Computed values

At the r2SCAN+rVV10 level, Cs2Au2UTe4 (C2/m) shows a Cs 5p orbital occupancy per atom of 6.0, an occupied Cs 5p band centre relative to E_F of -9.00 eV, an Au 5d orbital occupancy per atom of 9.7, an occupied Au 5d band centre relative to E_F of -4.32 eV, a U 6d orbital occupancy per atom of 2.5 and a U 5f orbital occupancy per atom of 3.0.
According to r²SCAN, EuTiF6 (Fm-3m) has a F 2p orbital occupancy per atom of 5.5 and a centre of gravity of the occupied F 2p states with respect to the top of the valence band of -6.55 eV.
At the r²SCAN level, La3Ag3In8 (Immm) shows a La 5d orbital occupancy per atom of 2.2, an occupied La 5d band centre relative to E_F of -2.29 eV, a La 4f orbital occupancy per atom of 0.1, an occupied La 4f band centre relative to E_F of -1.54 eV, an Ag 4d orbital occupancy per atom of 9.8 and an occupied Ag 4d band centre relative to E_F of -5.16 eV.
According to r²SCAN, Cs2Li2PuO6 (R-3m) has an O 2p orbital occupancy per atom of 4.7 and a centre of gravity of the occupied O 2p states with respect to the top of the valence band of -1.70 eV.
According to r²SCAN, Sc6AsSe3S2 (C2/m) has a Se 4p orbital occupancy per atom of 4.8, an occupied Se 4p band centre relative to E_F of -4.83 eV, a S 3p orbital occupancy per atom of 4.7 and an occupied S 3p band centre relative to E_F of -5.79 eV.
At the r²SCAN level, LiLaZr2N4 (Cmcm) shows a La 5d orbital occupancy per atom of 1.4, a centre of gravity of the occupied La 5d states with respect to the top of the valence band of -2.40 eV, a La 4f orbital occupancy per atom of 0.2, a centre of gravity of the occupied La 4f states with respect to the top of the valence band of -1.48 eV, a Zr 4d orbital occupancy per atom of 2.1 and a centre of gravity of the occupied Zr 4d states with respect to the top of the valence band of -2.82 eV.
According to r2SCAN+rVV10, C10H16Br4Se (C2/c) has a C 2p orbital occupancy per atom of 3.2, a H 1s orbital occupancy per atom of 0.7, a centre of gravity of the occupied H 1s states with respect to the top of the valence band of -4.61 eV, a Se 4p orbital occupancy per atom of 3.4, a Br 4p orbital occupancy per atom of 5.3 and a centre of gravity of the occupied Br 4p states with respect to the top of the valence band of -1.19 eV.
At the r²SCAN level, BaSrH2Cl2 (P4mm) shows a Ba 5p orbital occupancy per atom of 6.0, a centre of gravity of the occupied Ba 5p states with respect to the top of the valence band of -10.94 eV, a H 1s orbital occupancy per atom of 1.7, a centre of gravity of the occupied H 1s states with respect to the top of the valence band of -0.24 eV, a Cl 3p orbital occupancy per atom of 5.8 and a centre of gravity of the occupied Cl 3p states with respect to the top of the valence band of -2.33 eV.
At the r²SCAN level, Ba2LaNbO6 (R-3) shows a Nb 4d orbital occupancy per atom of 2.5, a centre of gravity of the occupied Nb 4d states with respect to the top of the valence band of -2.97 eV, an O 2p orbital occupancy per atom of 5.0 and a centre of gravity of the occupied O 2p states with respect to the top of the valence band of -1.44 eV.
According to r2SCAN+rVV10, C11H20N2O2 (Pc) has a C 2p orbital occupancy per atom of 2.9, a centre of gravity of the occupied C 2p states with respect to the top of the valence band of -3.92 eV, a H 1s orbital occupancy per atom of 0.7, a centre of gravity of the occupied H 1s states with respect to the top of the valence band of -4.27 eV, an O 2p orbital occupancy per atom of 4.7 and a centre of gravity of the occupied O 2p states with respect to the top of the valence band of -2.73 eV.
At the r2SCAN+rVV10 level, CsSnICl2 (P21/m) shows a Cs 5p orbital occupancy per atom of 6.0, a centre of gravity of the occupied Cs 5p states with respect to the top of the valence band of -7.25 eV, a Sn 5s orbital occupancy per atom of 1.8, a centre of gravity of the occupied Sn 5s states with respect to the top of the valence band of -5.00 eV, a Sn 5p orbital occupancy per atom of 1.6 and an I 5p orbital occupancy per atom of 5.4.
According to r²SCAN, LaSc5Ru4 (P4/mmm) has a Ru 4d orbital occupancy per atom of 7.6 and an occupied Ru 4d band centre relative to E_F of -1.79 eV.
According to r²SCAN, barium metavanadate (BaV2O6) (P21/c) has a Ba 5p orbital occupancy per atom of 5.9, a centre of gravity of the occupied Ba 5p states with respect to the top of the valence band of -10.20 eV, a V 3d orbital occupancy per atom of 2.9, a centre of gravity of the occupied V 3d states with respect to the top of the valence band of -3.28 eV, an O 2p orbital occupancy per atom of 4.8 and a centre of gravity of the occupied O 2p states with respect to the top of the valence band of -2.17 eV.
At the r2SCAN+rVV10 level, K3H2Cl (P-3m1) shows a K 3p orbital occupancy per atom of 6.0, a centre of gravity of the occupied K 3p states with respect to the top of the valence band of -12.69 eV, a H 1s orbital occupancy per atom of 1.6, a centre of gravity of the occupied H 1s states with respect to the top of the valence band of -0.17 eV, a Cl 3p orbital occupancy per atom of 5.8 and a centre of gravity of the occupied Cl 3p states with respect to the top of the valence band of -2.28 eV.
At the r²SCAN level, Ra2MgTeO6 (Fm-3m) shows a Te 5s orbital occupancy per atom of 0.7, a centre of gravity of the occupied Te 5s states with respect to the top of the valence band of -9.21 eV, a Te 5p orbital occupancy per atom of 1.3, a centre of gravity of the occupied Te 5p states with respect to the top of the valence band of -4.92 eV, an O 2p orbital occupancy per atom of 5.3 and a centre of gravity of the occupied O 2p states with respect to the top of the valence band of -1.77 eV.
At the r²SCAN level, La5Co6 (Cmmm) shows a La 5d orbital occupancy per atom of 2.3, an occupied La 5d band centre relative to E_F of -1.74 eV, a La 4f orbital occupancy per atom of 0.2, an occupied La 4f band centre relative to E_F of -1.35 eV, a Co 3d orbital occupancy per atom of 7.8 and an occupied Co 3d band centre relative to E_F of -2.12 eV.
According to r2SCAN+rVV10, Cu2AsTe4 (P-42m) has a Te 5s orbital occupancy per atom of 1.9, an occupied Te 5s band centre relative to E_F of -11.28 eV, a Te 5p orbital occupancy per atom of 4.3 and an occupied Te 5p band centre relative to E_F of -2.89 eV.
According to r²SCAN, Ag6Ga2Al3 (R-3m) has an Ag 4d orbital occupancy per atom of 9.8, an occupied Ag 4d band centre relative to E_F of -5.45 eV, a Ga 4s orbital occupancy per atom of 1.3, an occupied Ga 4s band centre relative to E_F of -5.99 eV, a Ga 4p orbital occupancy per atom of 2.2 and an occupied Ga 4p band centre relative to E_F of -4.00 eV.
At the r2SCAN+rVV10 level, MnInSn2Se4 (P2/m) shows a Mn 3d orbital occupancy per atom of 5.3, an occupied Mn 3d band centre relative to E_F of -4.03 eV, an In 5s orbital occupancy per atom of 1.4, an occupied In 5s band centre relative to E_F of -4.74 eV, an In 5p orbital occupancy per atom of 1.5 and a Sn 5s orbital occupancy per atom of 1.9.
According to r²SCAN, RbAlSiO4 (P63) has an O 2p orbital occupancy per atom of 5.2 and a centre of gravity of the occupied O 2p states with respect to the top of the valence band of -2.35 eV.
At the r²SCAN level, Dy6Ni2Ga (Immm) shows a Dy 5d orbital occupancy per atom of 2.1, an occupied Dy 5d band centre relative to E_F of -1.62 eV, a Ni 3d orbital occupancy per atom of 8.8, an occupied Ni 3d band centre relative to E_F of -2.14 eV, a Ga 4s orbital occupancy per atom of 1.2 and an occupied Ga 4s band centre relative to E_F of -6.28 eV.
According to r²SCAN, Gd5As2O10I (C2/m) has a Gd 5d orbital occupancy per atom of 1.2, a centre of gravity of the occupied Gd 5d states with respect to the top of the valence band of -3.23 eV, a Gd 4f orbital occupancy per atom of 7.1, a centre of gravity of the occupied Gd 4f states with respect to the top of the valence band of -3.32 eV, an As 4s orbital occupancy per atom of 1.3 and a centre of gravity of the occupied As 4s states with respect to the top of the valence band of -7.15 eV.
According to r²SCAN, Rh5Zn3 (Cmmm) has a Rh 4d orbital occupancy per atom of 8.5, an occupied Rh 4d band centre relative to E_F of -2.35 eV, a Zn 3d orbital occupancy per atom of 10 and an occupied Zn 3d band centre relative to E_F of -6.84 eV.
According to r²SCAN, Pd5Cu6Au (Cmmm) has a Pd 4d orbital occupancy per atom of 9.5, an occupied Pd 4d band centre relative to E_F of -2.52 eV, a Cu 3d orbital occupancy per atom of 9.8, an occupied Cu 3d band centre relative to E_F of -2.06 eV, an Au 5d orbital occupancy per atom of 9.7 and an occupied Au 5d band centre relative to E_F of -4.66 eV.